First-principles data

HSE run on Ga5ScN6 (R3) finished: calculated band gap = 3.43 eV
GGA-PBE run on FeNbAs2Cl2 (P-6m2), spins alternating (10-10) planes finished: calculated band gap = 0.00 eV
SCAN run on TiMoN2 (P3m1), -4.5% (10-10) biaxial strain finished: calculated band gap = 0.00 eV
HSE run on NbCrN2 (P4/mmm), uniaxially strained by -3% along [100] finished: calculated band gap = 0.00 eV
PBE+D3 run on Mg3CdN2I2 (Cmm2), uniaxially strained by +2.4% along [010] finished: calculated band gap = 0.81 eV
LDA run on NaCuCl2 (P3m1) finished: calculated band gap = 1.33 eV
AM05 run on Ag3Au3Sn2 (Pm) finished: calculated band gap = 0.00 eV
LDA run on Na2O (sodium oxide) (Fm-3m), [001], [110] shear strain component = +3% finished: calculated band gap = 2.14 eV